First-principles data

r²SCAN gives SiC (polytype 3C, space group F-43m, dopant Ge, Si-site dopant occupancy 6.25%, concentration 3.0×10²¹ cm⁻³) (periodic array of neutral dopants, at the undoped r2SCAN lattice, no spin-orbit coupling) (remark: the same calculation in HSE06 missed its lab check) a calculated change in the band gap on doping (between the host-like band edges) of 0.025 eV.